Task: estimate the transition-state theory on HSE06-D3(BJ)//r²SCAN+rVV10 result for the reaction O-H* + GeH4 → O-GeH3* + H2 on methyl-functionalized amorphous SiO₂ (model of SiOCH) with 2.8 Si-CH₃/nm² and 1.4 OH/nm² (1.45 nm² periodic slab, gas held at 10 Pa) (remark: not checked against measurements; one patch of a glass that a learned potential made; the slab may have a lower form).
Answer: log10 of the rate coefficient for desorption of the gaseous product in s⁻¹ at 250 °C 12.3